DFT results

With r²SCAN, we obtain for KZnN in P-6m2 a volume per atom of 16 A^3/atom.
With GGA-PBE, we obtain for hexagonal MoIrP in P-62m a volume per atom of 14 A^3/atom.